According to HSE06 hybrid DFT, MnCO3 (space group #62) has a theoretical min. direct gap of 5.41 eV.